Calculated properties

formula, system, functional, remark, "min. Zn-Cu interatomic distance, d_min [Å]", "min. Zn-Al interatomic distance, d_min [Å]", zinc solute charge by Bader partitioning [e], "increase in normal expansion over the pure, solute-free grain boundary [Å]"
zinc substituted on the Al sublattice at the symmetric (101)[010] tilt grain boundary in θ-CuAl2, 1.08 solute atoms per nm², DFT-r2SCAN, a lower structure of the clean boundary exists, 2.42, 2.61, -0.36, -0.02